Q: What does r2SCAN give for NiV5 in Cmmm (cell parameters taken from V5Pt)?
A: The density of states N(E) averaged over approximately EF ± 0.2 eV is 1.162 states/eV per atom.

Q: What does HISS give for AlLaSi in P-6m2?
A: The V/N is 22.7 A^3/atom.

Q: What does PBEsol give for FO4Sc2Tl in C2/m?
A: The density is 6.918 g/cm^3, the average nearest-neighbor distance is 2.193 angstrom, the unit-cell edge length a is 10.34 angstrom, the cell length b is 3.127 angstrom, the c-axis length is 5.992 angstrom and the β (conventional cell) is 110.8 deg.

Q: What does PBEsol give for Ba3SiSe3SO in Cm?
A: The relative permittivity εr (electronic contribution, averaged over directions) is 5.277 and the n∞ (orientational average) is 2.297.